Computed values

According to HSE, Sb_Pb (site 1 of 2) in lead cadmium sulfide Pb₃Cd₂S₅ (space group No. 12) (1 in 9) has a calculated largest energy gap near the Fermi level of 1.198 eV and a calculated energy of the lowest unoccupied state relative to the highest occupied state of 0.000 eV. According to AM05, neutral V_Co (site 2 of 2) in Co₃C₂Se₂O₁₀ (space group No. 12) (34-atom cell) (remark: doubtful: the moment doesn't fit the electron count, so bands are partly filled on this k-mesh) has a calculated largest energy gap near the Fermi level of 0.321 eV and a calculated energy of the lowest unoccupied state relative to the highest occupied state of 0.000 eV.